| Formula | Space group | System | Theory | E_vac − EF [eV] |
|---|---|---|---|---|
| Zr5Ge4 | No. 92 | (110) face, terminated by half a layer of Zr, with 2 Ge beneath | r2SCAN | 3.45 |